P substituting for S (site 1 of 2) in a sheet of Pt3TeS4Se (1 in 16) was studied in PBEsol, where its substitutional energy equals 0.99 eV.
Within rev-vdW-DF2, a nanosheet of SnO [Pca21] (1 ML) is found to have a direction-averaged hole mass mh (harmonic mean) of 0.955 mₑ.
Within r2SCAN, In substituting for Ge (site 1 of 2) in GeS2 [Fdd2] (site fraction 1/12) is found to have a total spin magnetic moment of the cell of 1 μ_B and a largest on-site spin moment of 0.099 μ_B.
Within LDA, HfSeTe (001) [F-43m] (t_film = 10.9 Å) (remark: doubtful: it includes the strain energy of another functional's geometry) is found to have a surface energy σ of 0.53 J m⁻².